rev-vdW-DF2 predicts that the band of the scissor of CH2 bonded to two C (mixed with the antisymmetric deformation of CH3 bonded to C; one mode per cell) at the reacting site after the step O-H* + Si(nPr)Cl3 → O-Si(nPr)Cl2* + HCl on amorphous SiO2 with 4.1 OH/nm² (1.5 nm² supercell) (remark: not checked against measurements; one small patch, and a learned potential made the glass; the product may have lower forms) has an IR intensity per cell from the dynamic dipole normal to the surface of 0.3 km/mol.
DFT (PBEsol) predicts that the band of the C-C stretch of CH bonded to two C and Ru (the higher in wavenumber of 2 such; 2 modes per cell) at the reacting site after the step Si-H* + RuCp2 → Si-Ru(C5H5)* + CpH on Si(100)-(2×1), with one H on each dimer atom (1.2 nm² cell) (remark: not checked against measurements; the product may have lower forms) has an IR intensity per cell from the dynamic dipole normal to the surface of 0.8 km/mol.